Calculated properties

* Ir5Co4 [I4/mmm], (110)-oriented surface, 11.0 Å thick: PBEsol (remark: not the ground state) work function 5.3 eV
* Nb2Mo3S7Se3 [Cm], sheet, 2 layers: r²SCAN+D3(BJ) (remark: doubtful) work function 5.9 eV
* Rh2ZnGe [Fm-3m], (110) surface, 10.6 Å film: optB88-vdW work function 5.1 eV
* CoCu4Al5 [C2/m], (010)-oriented surface, 6.0 Å thick: PBEsol work function 4.7 eV
* PtCu2 [P-3m1], (10-10)-oriented surface, 9.2 Å thick: r2SCAN work function 5.0 eV
* Mg3IrAu2 [P4/mmm], (110) surface, 13.4 Å film: HSE06 work function 4.1 eV
* TiPdP [Pnma], (001)-oriented surface, 3.6 Å thick: r2SCAN work function 3.4 eV
* Zr4Ag [I4/m], (101)-oriented surface, 7.1 Å thick: r2SCAN work function 3.3 eV
* MgZr4Rh5 [P4/mmm], (101)-oriented surface, 12.7 Å thick: r²SCAN+rVV10 work function 3.6 eV
* TaTi2C3 [P-3m1], (10-10)-oriented surface, 10.7 Å thick: HSE06 work function 4.2 eV
* LaCoC2 [Amm2], (010) surface, 11.3 Å film: r²SCAN+rVV10 work function 3.2 eV
* NbTi2Sn2S10 [C2/m], sheet, 1 layer: MVS work function 6.0 eV
* Ba2ScO4 [I4/mmm], (100)-oriented surface, 10.3 Å thick: HSE03 work function 4.9 eV
* TiPtSi2 [Pmn21], (100)-oriented surface, 6.0 Å thick: HSE06 work function 4.6 eV
* Zr2NiZn3, film, in (10-10) orientation,, ca. 9 Å thick, in the ordered crystal's own setting, outermost Zn sites occupied by Ag: HSE12 (remark: doubtful) work function 3.7 eV
* vanadium diselenide, neutral Se vacancy (Vac_{Se}) in a sheet, supercell of 36 atoms: r2SCAN (remark: doubtful) work function 5.4 eV
* HfPdSi2 [Pmc21], (010)-oriented surface, 7.0 Å thick: PBEsol work function 3.4 eV
* Hf2CN [P4/nmm], (110)-oriented surface, 11.4 Å thick: r²SCAN+SOC work function 2.7 eV
* Y3Pt [Pnma], (100)-oriented surface, 3.5 Å thick: SOGGA work function 2.7 eV
* TiNbSb [P4/nmm], (100)-oriented surface, 8.8 Å thick: PBEsol work function 3.8 eV
* Au4Ag3Sn2 [C2/m], (110)-oriented surface, 7.7 Å thick: MS1 work function 4.5 eV
* PdCu2 [I4/mmm], (001)-oriented surface, 4.5 Å thick: vdW-DF-cx (remark: doubtful) work function 4.3 eV
* LuPdAl [P-62m], (10-10) surface, 18.6 Å film: HSE06 work function 3.3 eV
* HfTa4Ir5 [P4/mmm], (110) surface, 8.1 Å film: r2SCAN work function 4.5 eV
* YZn3, (001) film, about 10 Å thick: r2SCAN work function 3.2 eV
* SrMgPdSi2 [I-4m2], (100)-oriented surface, 8.5 Å thick: r²SCAN+rVV10 work function 3.6 eV
* NbW2Mo2S10, neutral S vacancy (V_{S}) (next to 2 Mo and 1 Nb) in a sheet, supercell of 30 atoms: HSE06 work function 5.9 eV
* PdZrSb2 [P4/nmm], (100) surface, 6.3 Å film: r2SCAN work function 4.5 eV
* Mg2NiGa3 [Cmcm], (010)-oriented surface, 12.7 Å thick: HSE12 work function 4.0 eV
* Co5NiAl6 [P2/m], (100) surface, 18.0 Å film: optB88-vdW work function 4.8 eV
* BaGa [I4/mmm], (100)-oriented surface, 11.0 Å thick: LDA work function 2.6 eV
* ZrCoNiSn [F-43m], (110)-oriented surface, 11.0 Å thick: LDA work function 4.2 eV